Calculated properties

At the DD-PBE0 on HSE06 geometries level, an interstitial Ru atom (Ru_{i}) in m-hafnium(IV) oxide (charge +3, spin 1/2, about Ci symmetry, nucleus: Hf with 7 O at 2.03 to 2.28 Å and 1 Ru at 2.58 Å, 2.58 Å from the atom with the most spin, mean of 2 alike) (remark: hardly checked against measurements for such a metal; the isotropic part lacks core polarization) shows an isotropic ¹⁷⁷Hf hyperfine coupling a of -3.46 MHz and an axial ¹⁷⁷Hf hyperfine coupling b (A∥ = a + 2b) of 0.20 MHz.